Crystal; Symmetry; Case; Method; Remark; D(E) averaged from about 0.2 eV below to about 0.2 eV above EF [states/eV per atom]
La2Ni2Sn; P4/mbm; (100) slab, film thickness 11.2 Å; r²SCAN+rVV10; -; 0.596
Sc4ZrNi5; P4/mmm; (110) slab, film thickness 8.8 Å; DFT-HSE06; -; 0.531
Sr2AgGa; P4/mmm; (110) slab, film thickness 5.4 Å; v2-sregTM; doubtful; 0.493
La2AuCu; Pmn21; (100) slab, film thickness 9.3 Å; DFT-r2SCAN; doubtful; 0.976
Y6AsSb5; C2/m; (010) slab, film thickness 19.3 Å; DFT-HSE06; -; 0.144
Y3Pd2Sn3; P-62m; (10-10) slab, film thickness 19.6 Å; optB88-vdW; doubtful; 0.612
Ru5Ni2; R-3m; (11-20) surface, 6.6 Å film; HSE03; -; 0.974
Ti2Nb3N5; C2/m; (010) slab, film thickness 6.5 Å; DFT-HSE06; -; 0.332